{"compound": "orthorhombic P4N6O (010)", "space_group": "Pnnm, No. 58", "system": "6.9 Å thick", "method": "HISS", "ionization potential [eV]": 8.0}
{"compound": "hexagonal Mg5Au3", "space_group": "P63/mcm, No. 193", "method": "rev-vdW-DF2", "remark": "doubtful", "density of states within about 0.4 eV of the Fermi level [states/eV per atom]": 0.328}
{"compound": "tetragonal Sc5Ag4Al (110)", "space_group": "P4/mmm, No. 123", "system": "7.2 Å thick", "method": "PBEsol", "surface energy [J/m²]": 1.4}
{"compound": "RuSnPb", "space_group": "Ima2", "method": "PBEsol", "energy of formation [eV per atom]": 0.0}
{"compound": "monoclinic TiSnPtS6", "space_group": "Cm, No. 8", "method": "r2SCAN+rVV10", "remark": "doubtful", "hole mass (harmonic mean over directions) [m_e]": 0.544}
{"compound": "B-Nb2O5", "space_group": "C2/c", "system": "Pb substituting for Nb, 1 in 8", "method": "r2SCAN", "lattice constant a [Å]": 12.95, "lattice constant b [Å]": 4.945, "lattice constant c [Å]": 5.610, "mean distance from the doped site to its 6 nearest neighbours [Å]": 2.149, "change in volume per atom [%]": 3.066}
{"compound": "YVO4", "space_group": "I41/amd", "system": "H substituting for O, 1 in 24", "method": "r2SCAN", "net spin moment of the cell [μB]": 1.002, "largest spin moment on one atom [μB]": 0.851}
{"compound": "tetragonal Ti8CN4", "space_group": "P-4m2, No. 115", "system": "Hf replacing Ti (Hf_Ti) (site 4 of 4), on 1 of 16 sublattice sites", "method": "vdW-DF-C09", "remark": "doubtful: it includes the strain energy of another functional's geometry", "substitution energy [eV]": 0.2}
{"compound": "monoclinic Ti2Nb3N5 (010)", "space_group": "C2/m, No. 12", "system": "8.6 Å thick", "method": "BLYP", "density of states within about 0.2 eV of the Fermi level [states/eV per atom]": 0.413}
{"compound": "monoclinic Cu2HgSiSeTe3 (010)", "space_group": "Cm, No. 8", "system": "8.5 Å thick", "method": "HSE06", "remark": "doubtful: the cells may differ in a second way, such as a distortion that only some of them made, so their differences needn't come from the stated change", "electron affinity [eV]": 4.2}
{"compound": "tetragonal HfTiCu (110)", "space_group": "I4mm, No. 107", "system": "4.3 Å thick", "method": "r2SCAN", "surface energy [J/m²]": 2.0}
{"compound": "monoclinic Ca2LaCu4Ga2", "space_group": "C2/m, No. 12", "system": "neutral Ca vacancy defect (Vac_Ca), vs. pure elements, 27 atoms/cell", "method": "vdW-DF", "remark": "doubtful: it includes the strain energy of another functional's geometry", "defect formation energy [eV]": 2.0}